formula, case, method, remark, result
atomic F adsorbed on α-cristobalite SiO2(101) with 4.9 single silanols per nm², coverage 0.61 per nm², r²SCAN+rVV10, "at best metastable, as a reacted form is lower in r2SCAN+rVV10; a bond of the surface opens", "total Bader charge summed over the adsorbate atoms, net of nuclear charge -0.87 e; vacuum level shift upon adsorption -0.06 eV; adsorbate spin magnetic moment from Hirshfeld partitioning (absolute value) 0.00 Bohr magnetons"
amorphous InGaZnO4 of low density (5.53 g/cm³), "O atom (neighbours Ga at 1.87 Å (which has 3 O), Ga at 1.89 Å (4 O), In at 2.06 Å (6 O); 2.97 Å from the defect) at an O vacancy (charge +1; the missing O was bonded to 3 In and 1 Ga; nearest metals Ga at 1.8 Å, In at 2.3 Å, In at 2.5 Å, In at 2.7 Å and Ga at 3.3 Å)", r2SCAN, a learned potential made the glass; this form is never the stable one in HSE06, s-orbital spin population in the atom's PAW sphere 0.004 electrons; p-electron spin moment of the atom within its PAW sphere 0.049 electrons